{"formula": "a-Si3N4 with 4.3 NH2/nm² and 4.3 NH/nm²", "case": "reaction N-H* + Hf(MeCp)2Me2 → N-Hf(MeCp)2Me* + CH4 (Hf(MeCp)2Me2 = dimethylbis(methylcyclopentadienyl)hafnium), 10 Pa gas pressure, 2.33 nm² cell", "xc": "transition-state theory on optB88-vdW//r2SCAN+rVV10", "remark": "r2SCAN+rVV10 missed its lab check on sticking probabilities; its edge-sharing tetrahedra may be unusually reactive; one patch of a glass that a learned potential made; the slab has a lower form", "log10 of the net rate per site in s⁻¹, ignoring competing reactions (150 °C)": -3.7, "log10 of the net rate per site in s⁻¹, ignoring competing reactions (250 °C)": -3.6, "log10 of the net rate per site in s⁻¹, ignoring competing reactions (350 °C)": -3.5, "log10 of the net rate per site in s⁻¹, ignoring competing reactions (450 °C)": -3.5}
{"formula": "clean (111) facet of Cu", "case": "reaction Ru(EtCp)(NC4H4) → C11H12NRu* + H* (by C-H scission; Ru(EtCp)(NC4H4) = (ethylcyclopentadienyl)(pyrrolyl)ruthenium), 10 Pa gas pressure, 0.88 nm² cell", "xc": "transition-state theory on r2SCAN+rVV10", "remark": "this method missed its lab check on sticking probabilities; a lower, reacted state exists; assumes that the H is carried off; crowded by its periodic images; with estimated vibrations", "log10 of the net rate per site in s⁻¹, ignoring competing reactions (150 °C)": -2.7, "log10 of the net rate per site in s⁻¹, ignoring competing reactions (250 °C)": 0.4, "log10 of the net rate per site in s⁻¹, ignoring competing reactions (350 °C)": 0.9, "log10 of the net rate per site in s⁻¹, ignoring competing reactions (450 °C)": 0.8}
{"formula": "a-Al2O3 slab with 7.2 surface OH per nm²", "case": "reaction O-[C2H5]* + MoCl5 → O-MoCl4* + [C2H5]Cl at a full inhibitor layer of iodoethane (bound by EtI + H* → C2H5* + HI; 4.5 per nm²), 10 Pa gas pressure, 1.11 nm² cell", "xc": "transition-state theory on optB88-vdW//r2SCAN+rVV10", "remark": "not checked against measurements; from a constrained structure, not a true saddle; one patch of a glass that a learned potential made; the slab has a lower form; with estimated vibrations", "log10 of the net rate per site in s⁻¹, ignoring competing reactions (250 °C)": -17.4, "log10 of the net rate per site in s⁻¹, ignoring competing reactions (400 °C)": -14.0, "log10 of the net rate per site in s⁻¹, ignoring competing reactions (550 °C)": -11.9}
{"formula": "H-terminated Ge(100)-(2×1), one H per surface dimer atom", "case": "reaction Ge2H6 → GeH2(GeH3)* + H*, 10 Pa gas pressure, 1.28 nm² cell", "xc": "transition-state theory on rev-vdW-DF2//r2SCAN+rVV10", "remark": "this method missed its lab check on sticking probabilities; with estimated vibrations", "log10 of the net rate per site in s⁻¹, ignoring competing reactions (150 °C)": -14.8, "log10 of the net rate per site in s⁻¹, ignoring competing reactions (250 °C)": -11.7, "log10 of the net rate per site in s⁻¹, ignoring competing reactions (350 °C)": -9.7, "log10 of the net rate per site in s⁻¹, ignoring competing reactions (450 °C)": -9.2}
{"formula": "clean (110) facet of Mo", "case": "reaction [C4H9O3P]H* + Hf(NMe2)4 → [C4H9O3P]Hf(NMe2)3* + HNMe2 (Hf(NMe2)4 = tetrakis(dimethylamido)hafnium) at a full inhibitor layer of butylphosphonic acid (bound by BuPO3H2 → PC4H10O3* + ½ H2; 5.9 per nm²), less one molecule per cell,, 10 Pa gas pressure, 1.54 nm² cell", "xc": "transition-state theory on r2SCAN+rVV10", "remark": "not checked against measurements; a structure isn't fully relaxed; from a constrained structure, not a true saddle; the final products' energy is unknown; the reference layer relaxed to a lower form; with estimated vibrations", "log10 of the net rate per site in s⁻¹, ignoring competing reactions (150 °C)": -47.2, "log10 of the net rate per site in s⁻¹, ignoring competing reactions (250 °C)": -39.4, "log10 of the net rate per site in s⁻¹, ignoring competing reactions (350 °C)": -34.0}
{"formula": "bare Ru(0001)", "case": "reaction HfCp(OMe)3 → Hf(C5H5)(OMe)2* + OMe* (HfCp(OMe)3 = (cyclopentadienyl)trimethoxohafnium) at a full inhibitor layer of butanethiol (bound by BuSH → C4H9S* + ½ H2; 5.7 per nm²), less one molecule per cell,, 1.57 nm² cell, gas at 10 Pa", "xc": "transition-state theory on rev-vdW-DF2//r2SCAN+rVV10", "remark": "not checked against measurements; from a constrained structure, not a true saddle; the final products' energy is unknown; with estimated vibrations", "log10 of the net rate per site in s⁻¹, ignoring competing reactions (150 °C)": -43.3, "log10 of the net rate per site in s⁻¹, ignoring competing reactions (250 °C)": -36.0, "log10 of the net rate per site in s⁻¹, ignoring competing reactions (350 °C)": -31.1}
{"formula": "Cl-terminated Si(100)-(2×1), one Cl per surface dimer atom", "case": "reaction Cl* + Si2H6 → SiH3* + SiH3Cl, 10 Pa gas pressure, 1.18 nm² cell", "xc": "transition-state theory on optB88-vdW//r2SCAN+rVV10", "remark": "r2SCAN+rVV10 missed its lab check on sticking probabilities; a higher saddle may lie on the way; a lower, reacted state exists; the saddle covers only part of the step; with estimated vibrations", "log10 of the net rate per site in s⁻¹, ignoring competing reactions (150 °C)": -23.9, "log10 of the net rate per site in s⁻¹, ignoring competing reactions (250 °C)": -19.2, "log10 of the net rate per site in s⁻¹, ignoring competing reactions (350 °C)": -16.0, "log10 of the net rate per site in s⁻¹, ignoring competing reactions (450 °C)": -13.7}
{"formula": "hydroxylated m-ZrO2(-111) with 4.5 × 10¹⁴ bridging OH/cm²", "case": "reaction O-H* + MoO2Cl2 → O-MoO2Cl* + HCl at a full inhibitor layer of butanethiol (bound by BuSH + OH* → C4H9S* + H2O; 3.0 per nm²), less one molecule per cell,, 10 Pa gas pressure, 1.33 nm² cell", "xc": "transition-state theory on HSE06-D3(BJ)//r2SCAN+rVV10", "remark": "not checked against measurements; from a constrained structure, not a true saddle; the products lie above the transition state; the separated products may be too high; with estimated vibrations", "log10 of the net rate per site in s⁻¹, ignoring competing reactions (250 °C)": -1.7, "log10 of the net rate per site in s⁻¹, ignoring competing reactions (400 °C)": 1.6, "log10 of the net rate per site in s⁻¹, ignoring competing reactions (550 °C)": 3.6}
{"formula": "a-SiO2 slab with 4.1 surface OH per nm²", "case": "reaction [C5H13O2Si]* + Mo(PhEt)2 → [C5H13O2Si]Mo(PhEt)* + PhEt (Mo(PhEt)2 = bis(ethylbenzene)molybdenum) at a full inhibitor layer of trimethoxy(propyl)silane (bound by Si(nPr)(OMe)3 + H* → SiC5H13O2* + CH4O; 2.8 per nm²), 10 Pa gas pressure, 1.45 nm² cell", "xc": "transition-state theory on rev-vdW-DF2//r2SCAN+rVV10", "remark": "not checked against measurements; from a constrained structure, not a true saddle; one patch of a glass that a learned potential made; the slab has a lower form; with estimated vibrations", "log10 of the net rate per site in s⁻¹, ignoring competing reactions (150 °C)": -30.5, "log10 of the net rate per site in s⁻¹, ignoring competing reactions (250 °C)": -25.0, "log10 of the net rate per site in s⁻¹, ignoring competing reactions (350 °C)": -21.3}
{"formula": "TiN(100) (clean surface)", "case": "reaction [C4H9O3P]H* + Ru(EtCp)(dmpd) → [C4H9O3P]Ru(EtCp)* + Hdmpd (Ru(EtCp)(dmpd) = (2,4-dimethylpentadienyl)(ethylcyclopentadienyl)ruthenium) at a full inhibitor layer of butylphosphonic acid (bound by BuPO3H2 → PC4H10O3* + ½ H2; 5.6 per nm²), 10 Pa gas pressure, 1.78 nm² cell", "xc": "transition-state theory on r2SCAN+rVV10", "remark": "not checked against measurements; from a constrained structure, not a true saddle; its electronic state is in doubt; the final products' energy is unknown; with estimated vibrations", "log10 of the net rate per site in s⁻¹, ignoring competing reactions (150 °C)": -99.9, "log10 of the net rate per site in s⁻¹, ignoring competing reactions (250 °C)": -81.1, "log10 of the net rate per site in s⁻¹, ignoring competing reactions (350 °C)": -68.3}
{"formula": "clean (110) facet of W", "case": "reaction [C5H14NSi]* + TaCl5 → Cl* + [C5H14NSi]TaCl4* at a full inhibitor layer of (dimethylamino)trimethylsilane (bound by SiMe3(NMe2) → SiC5H14N* + ½ H2; 2.0 per nm²), 10 Pa gas pressure, 1.48 nm² cell", "xc": "transition-state theory on optB88-vdW//r2SCAN+rVV10", "remark": "not checked against measurements; an unconfirmed saddle; its electronic state is in doubt; other bonds change too; the product can fall back, so it assumes a further step that takes 1 s; with estimated vibrations", "log10 of the net rate per site in s⁻¹, ignoring competing reactions (250 °C)": -1.8, "log10 of the net rate per site in s⁻¹, ignoring competing reactions (400 °C)": -1.7, "log10 of the net rate per site in s⁻¹, ignoring competing reactions (550 °C)": -3.5}
{"formula": "a-HfO2 slab with 6.7 surface OH per nm²", "case": "reaction [C2H3O2]* + HfCp2Me2 → Me* + [C2H3O2]Hf(C5H5)2Me* (HfCp2Me2 = bis(cyclopentadienyl)dimethylhafnium) at a full inhibitor layer of acetic acid (bound by AcOH + OH* → C2H3O2* + H2O; 6.7 per nm²), 10 Pa gas pressure, 1.19 nm² cell", "xc": "transition-state theory on r2SCAN+rVV10", "remark": "not checked against measurements; from a constrained structure, not a true saddle; one patch of a glass that a learned potential made; the product can fall back, so it assumes a further step that takes 1 s; with estimated vibrations", "log10 of the net rate per site in s⁻¹, ignoring competing reactions (150 °C)": -27.6, "log10 of the net rate per site in s⁻¹, ignoring competing reactions (250 °C)": -25.3, "log10 of the net rate per site in s⁻¹, ignoring competing reactions (350 °C)": -23.8}
{"formula": "a-TiO2 slab with 4.1 surface OH per nm²", "case": "reaction O-H* + Mo(cht)(CO)3 → O-Mo(CO)3(cht·H)* (Mo(cht)(CO)3 = tricarbonyl(cycloheptatriene)molybdenum), 10 Pa gas pressure, 1.46 nm² cell", "xc": "transition-state theory on r2SCAN+rVV10", "remark": "this method missed its lab check on sticking probabilities; one patch of a glass that a learned potential made; the product can fall back, so it assumes a further step that takes 1 s", "log10 of the net rate per site in s⁻¹, ignoring competing reactions (150 °C)": -4.7, "log10 of the net rate per site in s⁻¹, ignoring competing reactions (250 °C)": -6.7, "log10 of the net rate per site in s⁻¹, ignoring competing reactions (350 °C)": -8.1, "log10 of the net rate per site in s⁻¹, ignoring competing reactions (450 °C)": -9.1}
{"formula": "Cu2O(100) slab with 5.6 bridge-bonded OH per nm² (native Cu oxide model)", "case": "reaction Ru(EtCp)2 → C14H17Ru* + H* (by C-H scission; Ru(EtCp)2 = bis(ethylcyclopentadienyl)ruthenium) at a full inhibitor layer of butylphosphonic acid (bound by BuPO3H2 + OH* → PC4H10O3* + H2O; 5.6 per nm²), less one molecule per cell,, 10 Pa gas pressure, 1.43 nm² cell", "xc": "transition-state theory on optB88-vdW//r2SCAN+rVV10", "remark": "not checked against measurements; a surface atom is drawn up, over an unknown barrier; from a constrained structure, not a true saddle; the final products' energy is unknown; the reference layer relaxed to a lower form; with estimated vibrations", "log10 of the net rate per site in s⁻¹, ignoring competing reactions (150 °C)": -30.2, "log10 of the net rate per site in s⁻¹, ignoring competing reactions (250 °C)": -24.5, "log10 of the net rate per site in s⁻¹, ignoring competing reactions (350 °C)": -20.6}
{"formula": "pristine C54-TiSi2(001)", "case": "reaction HfCl4 → HfCl3* + Cl* at a full inhibitor layer of acetylacetone (enol) (bound by Hacac → C5H7O2* + H*; 2.6 per nm²), less one molecule per cell,, 10 Pa gas pressure, 1.57 nm² cell", "xc": "transition-state theory on r2SCAN+rVV10", "remark": "not checked against measurements; from a constrained structure, not a true saddle; the product can fall back, so it assumes a further step that takes 1 s; the slab has a lower form; with estimated vibrations", "log10 of the net rate per site in s⁻¹, ignoring competing reactions (150 °C)": -3.1, "log10 of the net rate per site in s⁻¹, ignoring competing reactions (250 °C)": -2.5, "log10 of the net rate per site in s⁻¹, ignoring competing reactions (350 °C)": -2.1}
{"formula": "Si0.5Ge0.5(100)(2×1) at 1 ML H coverage (one H on each dimer atom)", "case": "reaction Ge-H* + SiMe3(NMe2) → Ge-SiMe3* + HNMe2 (SiMe3(NMe2) = (dimethylamino)trimethylsilane), 10 Pa gas pressure, 1.22 nm² cell", "xc": "transition-state theory on r2SCAN+rVV10", "remark": "this method missed its lab check on sticking probabilities; one random arrangement of the alloy", "log10 of the net rate per site in s⁻¹, ignoring competing reactions (150 °C)": -9.7, "log10 of the net rate per site in s⁻¹, ignoring competing reactions (250 °C)": -8.2, "log10 of the net rate per site in s⁻¹, ignoring competing reactions (350 °C)": -7.2, "log10 of the net rate per site in s⁻¹, ignoring competing reactions (450 °C)": -6.4}